DFT results

Compound; Space group; Case; experiment; Method; Remark; Result
HfO2; P42/nmc; interstitial Mo; -; HSE; "a lower state may be missing; less sure for a partly filled d or f shell; the host's gap may be too narrow; this method missed its lab check"; "(3+/2+) defect level above the top of the valence band 2.84 eV; (3+/2+) defect level below the bottom of the conduction band 3.47 eV"
rhombohedral molybdenum disulfide; -; fluorine on the sulfur site (FS), on the 3a site with 3 Mo neighbours at a mean 2.40 Å; -; HSE; this method missed its lab check; "(+/0) defect level above the top of the valence band 0.50 eV; (+/0) defect level below the bottom of the conduction band 0.84 eV"
3C-silicon carbide; F-43m; beryllium on the silicon site (BeSi), in its lowest form at each charge; SiC (phase not stated): defect level above the valence band 0.42 eV (for Be, acceptor, simplified-model analysis, Hall measurements); DD-r²SCAN; "the spin is unsure; not checked against measurements"; "(0/-) defect level above the top of the valence band 0.60 eV; pressure coefficient of ε(0/-1) − E_V 0 meV/GPa; ∂(E_CBM − ε(0/-1))/∂P -2 meV/GPa"
α-GeSe; Pnma; interstitial O; -; DD-RSH-CAM; "a lower state may be missing; a charge may not be stable; this method missed its lab check"; "(0/2-) defect level above the top of the valence band 1.05 eV; (0/2-) defect level below the bottom of the conduction band 0.25 eV"
cubic BAs; F-43m; Cr on B's site; -; r²SCAN with HSE06 band edges; "less sure for a partly filled d or f shell; a charge may not be stable; this method missed its lab check"; "(0/2-) defect level above the top of the valence band 1.80 eV; (0/2-) defect level below the bottom of the conduction band 0.02 eV"
α-silicon nitride; -; rhenium on the silicon site (ReSi), on the 6c site with 4 N neighbours at a mean 1.74 Å; -; DD-RSH-CAM; "spin-orbit coupling matters here, and is left out; less sure for a partly filled d or f shell; an unsure finite-size correction; the carriers may be the host's own; a charge may not be stable"; "(4-/5-) defect level above the top of the valence band 6.94 eV; (4-/5-) defect level below the bottom of the conduction band 0.32 eV"
trigonal tellurium; P3121; substitutional germanium (GeTe); -; DD-RSH-CAM + a hydrogenic model with r²SCAN's band mass; "an unsure finite-size correction; spin-orbit coupling matters here, and is left out; this method missed its lab check"; "(-/2-) defect level above the top of the valence band 0.00 eV; (-/2-) defect level below the bottom of the conduction band 0.44 eV"
substitutional defect Ge_Sn in an unsupported 1T-SnSe2 sheet one monolayer thick; -; -; -; HSE; "depends on the cell's size; such values missed their lab check"; "(0/-) defect level above the top of the valence band 1.66 eV; (0/-) defect level below the bottom of the conduction band -0.14 eV; Fermi-level position of the 0/-1 charge-state transition, with the vacuum level as zero -4.92 eV"